Calculated properties

compound & space group & system & functional & remark & result & lab value \\
\hline
Sn$_{2}$Te$_{3}$S & Cm, monoclinic & +1.5% biaxial strain in the (010) plane & r2SCAN+D3(BJ) & - & a 27.18 Å; cell length b 3.949 Å; c lattice constant 7.060 Å; density ρ 5.897 g/cm3; average nearest-neighbor distance 2.797 Å; minimum first-shell coordination distance d$_{min}$ of Te 2.901 Å & - \\
TiO$_{2}$ & P3$_{2}$21, trigonal & - & DFT (PBEsol) & - & electron effective mass 1.15 m_0 & TiO2 (anatase, I41/amd): electron mass 1 m_e (smallest effective mass, slightly oxygen-deficient) \\
Ba2ZrPbO6 & Fm-3m & -0.75% biaxial strain in the (111) plane & DFT (PBEsol) & doubtful & reciprocal of the direction-averaged inverse hole effective mass 1.233 m_0 & - \\
AsCu$_{3}$ & Pm$\bar{3}$m, cubic & - & DFT (PBEsol) & doubtful & D(E$_{F}$) 0.273 states/eV per atom; mean Fermi velocity ⟨v$_{F}$⟩ 9.465 10⁵ m/s & - \\
2H-PbI$_{2}$ & P$\bar{3}$m1, trigonal & -0.75% biaxial strain in the (0001) plane & PBE+D3(BJ) & - & a 4.524 Å; c lattice constant 7.026 Å; density ρ 6.146 g/cm3; average nearest-neighbor distance 3.235 Å; minimum first-shell coordination distance d$_{min}$ of Pb 3.235 Å; distance from Pb to its farthest first-shell neighbor 3.235 Å & unstrained PbI2 (2H, P-3m1): density 6.16 g/cm³; unstrained PbI2 (CdI2 type, P-3m1): a = 4.549 Å \\
Co$_{4}$Cu$_{3}$ & P3m1, trigonal & +4.5% shear strain between [1-100] and [11-20] & DFT (PBE) & - & magnetic moment 0.90 μB/atom & - \\
Zr$_{5}$C$_{3}$Si$_{2}$ & R$\bar{3}$m, rhombohedral & - & PET-OMat-S (machine-learned potential) & - & formation energy from the elements -0.84 eV atom⁻¹ & - \\
Sb$_{3}$Al$_{4}$P$_{4}$As$_{3}$ & R3m, rhombohedral & - & r2SCAN+D3(BJ) & - & atomic volume 23.7 Å³ per atom & - \\
TiGeC2 & P63mc & +0.8% biaxial strain in the (0001) plane & DFT-LDA & - & atomic volume 12.3 Å³ per atom & - \\
Ag2Ge2O3 & R-3m & at 6 GPa & DFT (PBEsol) & - & lowest optical-branch frequency at the BZ center (negative for an imaginary mode) -131.1 cm⁻¹ & - \\
rhombohedral GaF$_{3}$ & - & on the lattice of AlF3 & DFT (PBEsol) & - & average nearest-neighbor distance 1.889 Å; ⟨d⟩ from the Ga site to its 6 NNs 1.889 Å & - \\
SrCaF4 & P4/mmm & - & DFT (PBE) & - & atomic volume 15.4 Å³ per atom & - \\
RbAu & Pm$\bar{3}$m, cubic & - & WC & - & calculated bandgap energy 0.37 eV & - \\
KMgHBr2 & Pmmm & - & DFT (PBE) & - & calculated E$_{g}$ (direct) 4.466 eV & - \\
SbAsN$_{2}$ & - & free-standing 2D crystal, +2.25% biaxial strain in its plane & LAK & - & CBM depth below vacuum 2.83 eV & - \\
GaAlP$_{2}$ & Cm, monoclinic & +3% biaxial strain in the (010) plane & MACE-MPA-0 (machine-learned potential) & - & atomic volume 21.8 Å³ per atom & - \\
HfZrO$_{4}$ & P$\bar{4}$m2, tetragonal & -1.5% biaxial strain in the (001) plane & HSE06@PBE & - & calculated bandgap energy 6.40 eV & - \\
Ga$_{2}$TeSe & - & free-standing 2D crystal, +2% uniaxial strain along a shortest lattice vector & HSE06@PBE & - & calculated bandgap energy 1.74 eV & - \\
TaNbN & P3m1, trigonal & - & DFT (PBEsol) & - & atomic volume 13.3 Å³ per atom & - \\
ReMoO$_{6}$ & P6/mmm, hexagonal & +2% biaxial strain in the (10-10) plane & DFT (PBEsol) & doubtful & electronic DOS in a window of about ±0.4 eV centered on the Fermi energy 0.244 states/eV per atom; strain energy 16.00 meV per atom & - \\
GaAlNAs & R3m & on the lattice of GaAlNSb & r2SCAN+rVV10 & - & average nearest-neighbor distance 2.045 Å; average first-shell bond length around the As site 2.476 Å & - \\
Ba$_{3}$ZrTi$_{2}$O$_{9}$ & Pmm2, orthorhombic & +1.2% biaxial strain in the (001) plane & DFT (PBE) & doubtful & reciprocal of the direction-averaged inverse hole effective mass 1.357 m_0 & - \\
willemite-II Si$_{3}$N$_{4}$ & - & +1% biaxial strain in the (001) plane & HSE06@PBE & - & calculated bandgap energy 5.42 eV & unstrained Si3N4 (amorphous): band gap 5.0 eV (298 K) \\
HgZn3S4 & P3m1 & -2% biaxial strain in the (10-10) plane & MACE-MPA-0 (machine-learned potential) & - & atomic volume 21.3 Å³ per atom & - \\